DFT results

| Crystal | Symmetry | Case | Theory | Remark | Result |
|---|---|---|---|---|---|
| monoclinic gallia | - | beryllium-lithium pair (Be_Ga–Li_i), charge +1, spin 1/2, on the Ga site with 4 O at a mean 1.84 Å, about Cs symmetry, nucleus: O with 1 Be at 1.56 Å and 2 Ga at 1.83 to 1.94 Å, 2.93 Å from the atom with the most spin, mean of 2 alike | r2SCAN on HSE06 geometries | in a test radical the isotropic part was over 25% off the all-electron value | a_iso(¹⁷O) -5.73 MHz; electron–nuclear dipolar coupling constant T for ¹⁷O (A∥ = A_iso + 2T) -7.67 MHz |
| quartz (silicon dioxide) | No. 154 | sulfur-vacancy pair (S_O–V_Si), charge -1, spin 1/2, about C1 symmetry, nucleus: O with 2 Si at 1.61 to 1.65 Å, 4.6 Å from the atom with the most spin | DD-PBE0 on HSE06 geometries | this charge is never the stable one | a_iso(¹⁷O) -3.38 MHz; electron–nuclear dipolar coupling constant T for ¹⁷O (A∥ = A_iso + 2T) -1.93 MHz; ¹⁷O NQCC -5.44 MHz; net unpaired spin inside the atomic Voronoi polyhedron 0.010 electrons |
| monoclinic zirconium oxide | - | mercury incorporated on the zirconium sublattice, charge -1, spin 1/2, about C1 symmetry, nucleus: O with 3 Zr at 2.15 to 2.25 Å and 1 Hg at 2.22 Å, 4.37 Å from the atom with the most spin | DD-PBE0 on HSE06 geometries | this charge is never the stable one | a_iso(¹⁷O) -26.3 MHz; electron–nuclear dipolar coupling constant T for ¹⁷O (A∥ = A_iso + 2T) -15.2 MHz; ¹⁷O NQCC -3.31 MHz; net unpaired spin inside the atomic Voronoi polyhedron 0.091 electrons |
| ordered Hf0.5Zr0.5O2 | No. 7 | gallium-tungsten pair (Ga_Hf–W_Hf), polar orthorhombic phase, Hf and Zr in alternate (001) planes, charge -2, spin 3/2, about C1 symmetry, nucleus: O with 1 Ga at 1.93 Å, 1 W at 2.10 Å and 1 Zr at 2.13 Å, 2.1 Å from the atom with the most spin | r2SCAN on HSE06 geometries | in a test radical the isotropic part was over 25% off the all-electron value | a_iso(¹⁷O) -3.84 MHz; electron–nuclear dipolar coupling constant T for ¹⁷O (A∥ = A_iso + 2T) 1.89 MHz |
| magnesia (MgO) | - | sodium-vacancy pair (Na_Mg–V_Mg), charge 0, spin 3/2, about Cs symmetry, nucleus: O with 6 Mg at 2.09 to 2.16 Å, 2.77 Å from the atom with the most spin | HSE06 | - | a_iso(¹⁷O) -3.44 MHz; electron–nuclear dipolar coupling constant T for ¹⁷O (A∥ = A_iso + 2T) -4.36 MHz; ¹⁷O NQCC -1.44 MHz; quadrupole asymmetry parameter 0.35; net unpaired spin inside the atomic Voronoi polyhedron 0.075 electrons; PAW-sphere s spin population of the atom 0.002 electrons |
| baddeleyite-type hafnium dioxide | - | nitrogen-scandium pair (N_O–Sc_Hf), charge -1, spin 1/2, on the O site with 4 Hf at a mean 2.20 Å, about C1 symmetry, nucleus: O with 2 Hf at 2.04 to 2.10 Å and 1 Sc at 2.07 Å, 2.63 Å from the atom with the most spin, mean of 2 alike | DD-PBE0 on HSE06 geometries | this charge is never the stable one | a_iso(¹⁷O) -13.8 MHz; electron–nuclear dipolar coupling constant T for ¹⁷O (A∥ = A_iso + 2T) -6.41 MHz; net unpaired spin inside the atomic Voronoi polyhedron 0.036 electrons |
| cubic Y2O3 | Ia-3 | Ge on Y's site next to a vacancy of O, charge -2, spin 1/2, on the Y site with 6 O at a mean 2.28 Å, about C1 symmetry, nucleus: O with 3 Y at 2.11 to 2.19 Å, 3.3 Å from the atom with the most spin | DD-PBE0 on HSE06 geometries | - | a_iso(¹⁷O) -10.3 MHz; electron–nuclear dipolar coupling constant T for ¹⁷O (A∥ = A_iso + 2T) -2.68 MHz; ¹⁷O NQCC 1.10 MHz; net unpaired spin inside the atomic Voronoi polyhedron 0.025 electrons |
| alpha-aluminium oxide | - | beryllium incorporated on the aluminum sublattice, charge +2, spin 3/2, about C3 symmetry, nucleus: O with 1 Be at 1.58 Å and 3 Al at 1.88 to 2.05 Å, 2.76 Å from the atom with the most spin, mean of 3 alike | HSE06 | - | a_iso(¹⁷O) -1.48 MHz; electron–nuclear dipolar coupling constant T for ¹⁷O (A∥ = A_iso + 2T) -1.92 MHz; ¹⁷O NQCC 1.67 MHz; quadrupole asymmetry parameter 0.54; net unpaired spin inside the atomic Voronoi polyhedron 0.035 electrons; PAW-sphere s spin population of the atom 0.001 electrons |